Calculated properties

1. pyrochlore La2Ti2O7 (space group Fd-3m): B3LYP computed largest energy gap near the Fermi level 4.682 eV, computed energy of the lowest unoccupied state relative to the highest occupied state 4.682 eV; vs observed: La2Ti2O7 (P21): optical gap = 4.0 eV
2. NbWTi2O8 (space group Cm), neutral W-on-Ti antisite (site 1 of 2), 36-atom cell: r²SCAN density of electronic states g(E) within roughly 0.4 eV on either side of the Fermi level 0.250 states/eV per atom
3. Hf₂S₃Se (space group P3m1), Nb incorporated on the Hf sublattice (next to 6 S), biaxial ε∥ = -1.5% on (0001), doping level 1/8: HSE06 (remark: doubtful: the step to a band edge, which was taken from another method's bands, may not hold here) computed energy of the lowest unoccupied state relative to the highest occupied state 0.000 eV
4. TiWZr₃C₅ (space group R3m): SevenNet-l3i5 (machine-learned potential) single-crystal elastic constant C44 174.0 GPa, Poisson's ratio (Voigt–Reuss–Hill average) 0.261
5. Si₆Ge₅C (space group P1): PBEsol formation energy referenced to the Imm2 phases of SiGe and SiC 76.64 meV per atom
6. SnGeSeTe (space group Cm), (010) surface, 4.2 Å film: PBE valence band maximum below the vacuum level 4.49 eV
7. GaN, (110) thin film, ~11 Å thick, outermost Ga replaced by In: MS2 CBM depth below vacuum 4.42 eV
8. In2NAs (space group P3m1): PBEsol density of electronic states g(E) within roughly 0.2 eV on either side of the Fermi level 0.190 states/eV per atom, ⟨vF⟩ 3.879 10⁵ m/s
9. Ga2Al2P3As (space group Cm): HSE06@PBE computed lowest direct band-gap energy E_dir 1.987 eV
10. Zn₂MgTe₃ (space group Imm2), (100) surface, d_slab = 8.7 Å: PBEsol E_surf 0.32 J/m^2
11. MgHgSe2 (space group R3m), As substituting for Se (next to 1 Hg and 3 Mg), 25% As: PBE (remark: doubtful) total spin magnetic moment of the cell 0.102 μ_B, max. atomic spin moment ms 0.040 μ_B
12. Al4HfZrC5 (space group R3m), N substituting for C (site 4 of 5), 1 in 15: r²SCAN cell length a 3.315 Å, unit cell dimension c 40.84 Å, mean dopant–neighbour distance over the 5 closest atoms 2.050 Å, lattice volume change on a per-atom basis -0.933 %
13. AlYO₃, (112̄0) thin film, thickness t ≈ 11 Å (ordered-cell indices): PBE valence band maximum below the vacuum level 6.45 eV
14. Si2SnGe (space group P31m): PET-OMat-S (machine-learned potential) V/N 24.7 Å³ per atom
15. GaInSe₂ (space group R3m), two-dimensional structure, 2-layer-thick film: PBE0@PBE computed Eg 2.28 eV
16. HfCu (space group Pm-3m), (110) surface, 9.0 Å film: PBE electron work function 3.88 eV
17. WC-type TaC: PBE density of electronic states g(E) within roughly 0.2 eV on either side of the Fermi level 0.839 states/eV per atom, ⟨vF⟩ 3.632 10⁵ m/s
18. Zn₂CdMgSe₃S (space group Cm): PET-OMat-S (machine-learned potential) V/N 25.0 Å³ per atom
19. SnZrSe₄ (space group P2/m): r2SCAN+D3(BJ)+SOC density of electronic states g(E) within roughly 0.2 eV on either side of the Fermi level 0.169 states/eV per atom
20. fluorite-type CuAl₂ (space group Fm3̄m), neutral N interstitial defect, Al-rich case, periodic cell with 24 atoms: MACE-MPA-0 (machine-learned potential) ΔEf 0.55 eV
21. Mo6AlSi (space group Pm-3): PBE density of electronic states g(E) within roughly 0.4 eV on either side of the Fermi level 0.482 states/eV per atom
22. SnGe₂STe₂ (space group Cm), (010) surface, d_slab = 4.2 Å: PBE CBM depth below vacuum 3.83 eV
23. GaIn₅PAs₅ (space group P3m1), neutral antisite As on the In sublattice (site 5 of 5), 36-atom supercell, referenced to the pure elements: r²SCAN ΔEf 2.06 eV
24. C14 Os₂Sc, Hf incorporated on the Sc sublattice, 1 in every 12 substituted: WC density of electronic states g(E) within roughly 0.4 eV on either side of the Fermi level 0.908 states/eV per atom
25. SnSi₄C₅ (space group P3m1): PET-OMat-S (machine-learned potential) formation energy per atom 0.06 eV atom⁻¹
26. CuAuLi₄Sb₂ (space group R3m), (112̄0) surface, d_slab = 6.8 Å: PBEsol E_surf 0.58 J/m^2
27. tungstenite (WS₂) (space group P6₃/mmc), neutral W vacancy, supercell of 24 atoms: HSE06 computed energy of the lowest unoccupied state relative to the highest occupied state 0.123 eV
28. MoTaS₂Se₂ (space group R3m), Cl incorporated on the Se sublattice (next to 3 Mo), 1 in every 8 substituted: PBE+D3(BJ) density of electronic states g(E) within roughly 0.4 eV on either side of the Fermi level 0.440 states/eV per atom
29. Ge₂Si₃ (space group C2/m), (001) surface, slab thickness 5.4 Å, H-passivated: HSE06@PBE valence band maximum below the vacuum level 5.71 eV
30. GaInS₂ (space group Pmn2₁), (100) surface, d_slab = 9.4 Å: PBEsol CBM depth below vacuum 4.48 eV
31. ZrHfGeSiO₈ (space group I4̄): r2SCAN+D3(BJ) V/N 10.0 Å³ per atom
32. GeSi5C5Sn (space group P3m1): PBEsol (remark: doubtful: it includes the strain energy of another functional's geometry) formation energy per atom 0.22 eV atom⁻¹